DFT results

AlCl2I* dissociation to AlCl2* + I* on the (110) face of Al-terminated D0₂₃ (ZrAl3-type) ZrAl3 / rev-vdW-DF2 (remark: the saddle is mainly another motion than the bond's breaking) / length of the breaking Al-I bond in the transition state 2.76 Å / magnitude of the imaginary frequency at the transition state in the rigid-slab approximation 12 1/cm / Q<sub>ads</sub>^TS (Bader, net) -1.19 e / ZPE correction to the forward barrier 0.00 eV